{"compound": "Zn₂Ga₃AlO₈", "space_group": "R-3m, #166", "system": "under biaxial strain of +3% in the (0001) plane, other dimensions fixed", "method": "r2SCAN", "mean in-plane stress, positive in tension [GPa]": 12.82}
{"compound": "Sc₃In₃Ga₂N₈", "space_group": "P2/m, #10", "system": "under biaxial strain of +2.4% in the (010) plane, other dimensions fixed", "method": "PBEsol", "mean in-plane stress, positive in tension [GPa]": 9.960}